Calculations on AlHF2 adsorbed on W(110) with detailed balance with unit sticking on RPBE//rev-vdW-DF2 (remark: the same calculation in rev-vdW-DF2 missed its lab check on binding energies) yield a log10(k<sub>d</sub>/s⁻¹) for desorption at 200 °C of -3.2, a log10(k<sub>d</sub>/s⁻¹) for desorption at 300 °C of 0.2 and a log10(k<sub>d</sub>/s⁻¹) for desorption at 400 °C of 2.6. With r2SCAN+rVV10, we obtain for cluster of 3 W atoms on Cu(111) (most stable configuration found, no reaction with the surface) (remark: this method missed its lab check) a cluster binding energy per atom vs. separated adatoms on the surface (positive = bound) of 2.24 eV, an energy to remove one atom from the cluster as an isolated adatom of 3.77 eV, a per-atom energy with the bulk metal as zero of 2.97 eV and an energy released per atom on forming the adsorbed cluster from free gas-phase atoms (positive if exothermic) of 5.38 eV. With r2SCAN + Landauer transport, we obtain for an C guest atom in an interstitial hole of the asymmetric 64° (8 -9 1 12)/(3 2 -5 -18) grain boundary of A3 (hcp) Ru (ML-potential energy ranking 2 of 106 (1 = lowest energy), solute loading 0.8 atoms per nm²) (remark: this method missed its lab check on pure metals' clean boundaries) an added area-specific resistance vs. the undoped boundary of 0.019 fΩ m², a specific resistance (resistance × area) of 0.711 fΩ m², a ⟨R⟩ for electrons impinging from the (8 -9 1 12) grain of 54.2 %, a ⟨R⟩ for electrons impinging from the (3 2 -5 -18) grain of 56.0 % and a conductance per area from the Landauer formula of 0.7751 ×10¹⁵ S/m². With HSE06, we obtain for interstitial H near SiO<sub>2</sub> on Si-strained Si<sub>0.75</sub>Ge<sub>0.25</sub>(001) (in the Si<sub>0.75</sub>Ge<sub>0.25</sub>, 6.8 Å from interface 2, relaxed at charge +1 with bonds to 1 Ge + 1 Si and at charge -1 with bonds to 1 Si) (remark: one site in one model; a metastable level; this method missed its lab check) an optical (vertical) defect level for charge 0 → +1, referenced to the valence band edge of Si<sub>0.75</sub>Ge<sub>0.25</sub> of 0.59 eV, a Franck-Condon shift in the final state of the 0 → +1 charge transition of 0.06 eV and a mass-weighted distortion ΔQ (+1/0) of 1.2 amu^½ Å. Calculations on anatase TiO2 with 1 Be for Ti and 2 interstitial H in 8 formula units (lowest arrangement found, stress-free, space group P1, the ideal anatase cell's axes a ≤ b) with LDA (remark: the same calculation in r2SCAN+rVV10 missed its lab check) yield a soft-mode frequency ω<sub>s</sub> in the a direction of 242 1/cm, a b-axis soft-mode frequency of 229 1/cm, a soft-mode frequency along the c axis of 287 1/cm, an a-axis soft-mode contribution normalized to the a-axis ionic dielectric constant of 0.12, a soft-mode fraction of the ionic dielectric constant along b of 0.25 and a soft-mode fraction of the ionic dielectric constant along c of 0.17. Calculations on a Si atom (bonded to 3 O at 1.62 to 1.64 Å and 1 Si at 2.53 Å; 1.2 Å from the defect's centre; 3.2 Å into the amorphous SiO2 from the interface) at an O vacancy (charge 0; 2.5 Å into the amorphous SiO2 from the interface) in a stack of SiO<sub>2</sub> on (001) silicon (model 2) with HSE06 ΔSCF (remark: atoms' shifts narrowly missed their lab check; one small model of the interface; the frozen core made Si's shifts 12% too large in test molecules; includes this model's interface dipole) yield a Si 2p core-level shift relative to the mean binding energy inside defect-free Si of 3.33 eV. Calculations on CHCHCHCHCHCO(a) → CCHCHCHCHCO(a) + H(a) on the Rh(111) facet with rev-vdW-DF2 (remark: this method missed its lab check) yield an E<sub>TS</sub> − E<sub>IS</sub>, with the adsorbed reactant as initial state of 0.34 eV. Calculations on the band of the As-S stretch of S bonded to As and two Ga (mixed with the symmetric Ga-S stretch of S bonded to As and two Ga; one mode per cell) on GaAs(100)-(2×2), ending in As-S pairs (1.3 nm² cell) with rev-vdW-DF2 (remark: not checked against measurements) yield an out-of-plane IR intensity per cell of 0.7 km/mol. With transition-state theory on HSE06-D3(BJ)//r2SCAN+rVV10, we obtain for the reaction Ru(acac)2(CO)2 → Ru(acac)(CO)2* + acac* (Ru(acac)2(CO)2 = bis(acetylacetonato)dicarbonylruthenium) on W native oxide, modeled as a-WO<sub>3</sub> with 4.1 OH/nm² (supercell area 1.46 nm², p<sub>gas</sub> = 10 Pa) (remark: r2SCAN+rVV10 missed its lab check on sticking probabilities; one patch of a glass that a learned potential made; the product can fall back, so it assumes a further step that takes 1 s; with estimated vibrations) a log10(net TOF / s⁻¹) at 150 °C, without competing reactions of -16.2, a log10(net TOF / s⁻¹) at 250 °C, without competing reactions of -16.1, a log10(net TOF / s⁻¹) at 350 °C, without competing reactions of -16.1 and a log10(net TOF / s⁻¹) at 450 °C, without competing reactions of -16.1. Calculations on the etch step (*Si)2(*SiH)SnF + HF(g) + H2O(g) → (*Si)2SnF2 + *SiH2 + H2O(g) (HF breaking the Sn-Si dimer bond, with H2O as the proton's relay; Sn in place of the reacting Si atom) on Si(100)-(2×1):H with one H per dimer atom (computational cell spanning 1.18 nm² in the surface plane) with rev-vdW-DF2//r2SCAN+rVV10 (remark: r2SCAN+rVV10 missed its lab check on barriers) yield an activation barrier relative to the adsorbed reactants of 1.27 eV, a transition-state energy relative to the separated reactants of 0.25 eV and a backward barrier from the surface-bound products of 1.12 eV. Calculations on an O vacancy near the interface of amorphous HfO2 on amorphous SiO2 (2.0 Å into the amorphous HfO2 from interface 1, total charge 0, reaction: among the atoms of the O vacancy + H2, a step that breaks Hf-H, Hf-O, Hf-H, Hf-O, Hf-O and Hf-H and forms Hf-O, Hf-H, Hf-O, Hf-O, Hf-O, Hf-O, Hf-H, Hf-H and O-Si) with HISS (remark: one path at one site in one model; may include a change elsewhere in the stack; the start differs between HSE06 and r2SCAN; not checked against measurements) yield a reaction energy (negative = exothermic) of -0.26 eV. Calculations on MnP-type PdSi in Pnma with RPBE (remark: not checked against measurements) yield a ballistic-limit conductance per cross-sectional area, current crossing the (111) plane of 0.544 ×10¹⁵ S/m² and an orientation-averaged ballistic conductance per unit area of 0.534 ×10¹⁵ S/m². With r2SCAN, we obtain for an O atom (bonded to 2 In, 1 Ga and 1 Zn; 2.92 Å from the defect) at interstitial H (charge -1; as H on metal; nearest metals Zn at 1.6 Å, Zn at 1.7 Å, In at 3.2 Å, In at 3.2 Å and Ga at 3.3 Å) in glassy InGaZnO<sub>4</sub> (remark: not checked against measurements; a learned potential made the glass; usually not the lowest form at this charge; without the cell's charged background, about 0.2 eV higher per unit of positive charge; with the core hole its sign may differ) an initial-state chemical shift of the O 1s binding energy from its mean in the defect-free film of 0.34 eV and an initial-state contribution to the O 1s binding energy shift, referenced to the same atom with no defect present of -0.04 eV. With scalar-relativistic CCSD(T), we obtain for an isolated pair of neutral Ca and Cr atoms (lowest electronic state found, relative to the separate atoms) (remark: not checked against measurements) an interaction energy ΔE<sub>int</sub> at 0.6 Å of 539.5 eV, an interaction energy ΔE<sub>int</sub> at 0.7 Å of 297.6 eV, an interaction energy ΔE<sub>int</sub> at 0.8 Å of 173.5 eV, an interaction energy ΔE<sub>int</sub> at 0.9 Å of 111.1 eV, an interaction energy ΔE<sub>int</sub> at 1 Å of 72.01 eV and an interaction energy ΔE<sub>int</sub> at 1.1 Å of 46.88 eV. With transition-state theory on RPBE//r2SCAN+rVV10, we obtain for the reaction P (second layer) + Ge (top layer) → P (top layer) + Ge (second layer) (direct exchange between the top two layers; the two bonded atoms swap places directly, with no adatom or vacancy to help) on adsorbate-free Ge-terminated Si(001) surface with 2×1 periodicity (cell cross-section 2.36 nm² parallel to the surface) (remark: not checked against measurements) a log10 of the rate constant in s⁻¹ at 400 °C of 1.0, a log10 of the rate constant in s⁻¹ at 600 °C of 3.9, a log10 of the rate constant in s⁻¹ at 800 °C of 5.6 and a log10 of the rate constant in s⁻¹ at 1000 °C of 6.8. With ωB97M-V//ωB97X-D3(BJ), we obtain for the gas-phase oxidative addition CuCl + CH4 → CuH(CH3)Cl an Eckart tunnelling correction κ (triplet path, highest transition state, 100 °C) of 4.2, an Eckart tunnelling correction κ (triplet path, highest transition state, 200 °C) of 2.2, an Eckart tunnelling correction κ (triplet path, highest transition state, 300 °C) of 1.7 and an Eckart tunnelling correction κ (triplet path, highest transition state, 400 °C) of 1.5. With r2SCAN+rVV10, we obtain for wurtzite Ga0.75Sc0.25N with O on 6.25% of the anion sites and compensating vacancies on 2.08% of the cation sites (stress-free, one quasi-random Ga35Sc12N45O3 cell) a unit-cell volume per cation site of 23.99 Å^3, a c/a axial ratio of 1.589 and a mean wurtzite internal parameter u of 0.3844. Calculations on the reaction HCOOH* → HCO* + OH* on Mo(110) precovered with 10.7 F per nm² (1.12 nm² cell) with r2SCAN+rVV10//rev-vdW-DF2 (remark: the same calculation in rev-vdW-DF2 missed its lab check on clean surfaces' barriers; the layer has a lower arrangement that the search missed; the barrier may be too high, as the path starts above the reactants' lowest state; the layer rearranges into a higher form than its reference, and a lower one may exist; any barrier to entering the layer is left out) yield a transition-state energy referenced to the vapour-phase reactant of -1.18 eV. Calculations on an O atom (bonded to 3 In and 1 Ga; 2.48 Å from the defect) at an O vacancy (charge 0; the missing O was bonded to 2 In and 2 Ga; nearest metals Ga at 1.5 Å, Ga at 1.7 Å, In at 2.3 Å, In at 2.4 Å and Ga at 3.4 Å) in amorphous In-Ga-Zn-O (In:Ga:Zn = 4:1:1) with r2SCAN (remark: such values missed their lab check; a learned potential made the glass; the structure isn't a minimum in HSE06) yield a ¹⁷O quadrupolar coupling constant C_Q of 3.04 MHz and an electric field gradient asymmetry parameter of 0.56. Calculations on AlCl₃ adsorption on AlN(0001) covered by NH₂ on 0.75 and NH₃ on 0.25 of the top Al atoms (non-dissociative adsorption, θ = 1.00 nm⁻²) with rev-vdW-DF2//r2SCAN+rVV10 (remark: not checked against measurements; the slab has an unscreened polarization field) yield an adsorption energy relative to ½ Al<sub>2</sub>Cl<sub>6</sub> of -1.58 eV. With r2SCAN+rVV10, we obtain for antipolar orthorhombic (Pbca) ZrO2 with Y on 6.25% of the cation sites, Sc on 6.25% of the cation sites and compensating vacancies on 3.12% of the O sites (stress-free, one quasi-random Zr28Y2Sc2O62 cell) (remark: not checked against measurements) a shortest cell edge in the pseudocubic setting of 5.072 Å, an intermediate pseudocubic lattice parameter of 5.111 Å and a maximum pseudocubic lattice parameter of 5.242 Å. Calculations on a surface Co atom (bonded to 7 Si, and to Hf of the adsorbate; 0.5 Å below the adsorbate-free surface's top heavy atom) beside intact adsorbed HfCl4 on Si-terminated bare CoSi<sub>2</sub>(111) surface (outermost trilayer Si-Co-Si) (coverage = 0.91/nm2) with RPBE ΔSCF on r2SCAN+rVV10 geometries (remark: its lab check passed, but had no case like this; at best metastable, as a reacted form is lower) yield a Co 2p3/2 BE shift from the substrate signal of 0.15 eV. Calculations on the vacancy-Sn pair (V<sub>O</sub>–Sn<sub>Hf</sub>) in m-HfO<sub>2</sub> (charge +1, spin 1/2, on the O site with 3 Hf at a mean 2.08 Å, about C1 symmetry, nucleus: Sn with 6 O at 2.07 to 2.33 Å, part of the defect and with the most spin) with HSE06 (remark: this charge is never the stable one; the isotropic part lacks core polarization) yield an isotropic ¹¹⁹Sn hyperfine coupling constant A<sub>iso</sub> of -11669 MHz and an axial component b of the tin-119 hyperfine tensor (A∥ = A<sub>iso</sub> + 2b) of -179 MHz. Calculations on monoclinic (P21/c) Hf0.5Zr0.5O2 with Cd on 3.12% of the cation sites and compensating vacancies on 1.56% of the O sites (stress-free, one quasi-random Zr16Hf15CdO63 cell) with LDA (remark: not checked against measurements) yield a ΔE vs. Pca2_1 of -40.9 meV per formula unit.